Simulation summary

crystal; space group; case; theory; remark; result
Zr3S2Se4; P3m1; P substituting for S (site 2 of 2), 12.5% P; r2SCAN+D3(BJ); -; "unit cell dimension a 3.750 Å; lattice parameter c 18.01 Å; doped-site bond distance d_avg, averaged over the 3 nearest neighbours 2.563 Å; atomic volume change ΔΩ/Ω0 -0.879 %"
Nb3S4; P63/m, #176; bromine incorporated on the sulfur sublattice (Br_S) (6-fold site), 12.5% Br doping; DFT-PBEsol; -; density of states within about 0.4 eV of the Fermi energy 0.389 states/eV per atom
SrMgLaIn(110) slab; P4mm, #99; 5.6 Å slab; DFT-r2SCAN; -; density of states within about 0.2 eV of the Fermi energy 1.055 states/eV per atom
ordered InSe0.5S0.5; P-3m1, #164; neutral indium-on-sulfur antisite (In_S), calculated in a cell of 32 atoms; DFT (LDA); -; "calculated largest Eg near the Fermi energy 0.412 eV; calculated energy separation between the highest filled and lowest empty states 0.000 eV"
Cs2ReFBr5; I4mm, #107; -; DFT-PBEsol; "not the ground state; without LO-TO splitting"; highest optical phonon frequency at Γ 538 cm^-1
SrCa2Zn2Ga2; R-3m; -; r2SCAN+SOC; doubtful: it includes the strain energy of another functional's geometry; formation energy from the elements -0.42 eV/atom
Nb3Mo3Si2; R32; -; TASK; -; density of states within about 0.4 eV of the Fermi energy 0.387 states/eV per atom
HfTi4Al2C3; R3m; Si substituting for Al (next to 6 Al, 3 Hf and 3 Ti), 1 in 8; DFT-r2SCAN; -; density of states within about 0.4 eV of the Fermi energy 0.308 states/eV per atom
ordered BaSe0.8Te0.2; Immm, #71; -; DFT-r2SCAN; doubtful; CBM effective mass 0.42 m_e
FeCo5(110) slab; P4/mmm, #123; 5.2 Å slab; MEAM (force field); doubtful: the cell isn't fully relaxed; surface energy 2.24 J/m²
LaThPt4Si4; C2/m, #12; -; DFT-r2SCAN; -; "unit cell dimension a 6.006 Å; cell length b 9.916 Å; lattice parameter c 6.089 Å"
KAlSe2; C2/c; -; DFT-PBEsol; -; "ρ 3.198 g/cm³; ⟨dNN⟩ 2.631 Å; unit cell dimension a 8.031 Å; cell length b 10.95 Å; lattice parameter c 6.074 Å; interaxial angle β in the conventional cell 119.4 °"